Simulation summary

Crystal; Space group; System; observed; Theory; Bulk modulus [GPa]
CuNi; Pmma; -; -; EAM (force field); 128
AsBrSr2; R-3m; -; -; SevenNet-l3i5 (machine-learned potential); 30
ordered In0.5Sc0.5N; P-3m1; -; -; DFT-PBEsol; 156
AgBa2GaO4; P4/mmm; -; -; DFT-PBEsol; 96
Ba4Si2N4Br2ICl; P1; -; -; MACE-MPA-0 (machine-learned potential); 33
AgCuGa2SeTe3; Pc; -; -; PET-MAD-S 1.6+D3(BJ) (machine-learned potential); 51
C6H18N8O6Se2; P-1; -; -; r2SCAN+D3(BJ); 22
CuRu4; Immm; -; -; PET-OMat-S (machine-learned potential); 254
Al5CoCu; R3m; -; -; PET-OMat-S (machine-learned potential); 104
ordered CsK0.5Rb0.5Te3; Cm; -; -; PET-OMAD-S (machine-learned potential); 16
Ag3Fe4Pt2; Imm2; -; -; PET-OMat-S (machine-learned potential); 109
NiSi2ZnZr; I-4m2; -; -; SevenNet-0 (machine-learned potential); 165
ordered Si0.5Ge0.5; Pnnm; in the SiSn lattice; -; GFN1-xTB (tight binding); 55
ordered Sr0.25Ca0.75Cu; P3m1; -; -; DFT-PBEsol; 30
Cd3O6Y2; R3m; -; -; MACE-MPA-0 (machine-learned potential); 105
FeLu4Mg3; P4/mmm; in the Lu4FeZn3 lattice; -; DFT-PBEsol; 96
NbRu2Ti3; P4/mmm; -; -; PET-OMat-S (machine-learned potential); 174
ordered Hg0.5Mg0.5Se0.5Te0.5; R3m; -; -; DFT-PBEsol; 43
ordered Zn0.5Cd0.5S0.5Se0.25Te0.25; Ama2; -; -; Stillinger-Weber (force field); 68
Al5Co2Ni2Pt; I4mm; -; -; MACE-MPA-0 (machine-learned potential); 178
ordered NaZnAs0.5P0.5; P-4m2; -; -; optB88-vdW; 55
hcp copper; P6_3/mmc; -; Cu (Fm-3m): bulk modulus 139 GPa (single crystal, from elastic constants); optB88-vdW; 152
GeZr2; P4/nmm; -; -; DFT-r2SCAN; 120
OZr3; P6_322; -; -; SevenNet-0 (machine-learned potential); 102